According to DFT (r2SCAN), Bi replacing Sn in zinc-blende SnC in F-43m, cubic (1 out of 16) has a substitution energy of 2.60 eV.
At the PBE+D3(BJ) level, a neutral Ta antisite on the Se site in TaMoS2Se2 in P-6m2, hexagonal ((0001) biaxial strain ε = -3% (indexed on the ordered crystal's axes), 24 atoms per cell, elemental reference states) shows a formation energy E_f of 2.01 eV.
According to SCAN, the (0001) surface of Li3Bi in P63/mmc (4.2 Å film) has an EA of 1.91 eV.
At the DFT (LDA) level, RuCuAl4 in I422 shows a DOS within ~0.2 eV of E_F of 0.492 states/eV per atom.